formula; space group; method; ΔHf [eV/atom]
RhPt8; I4/mmm, #139; PET-OMat-S (machine-learned potential); -0.01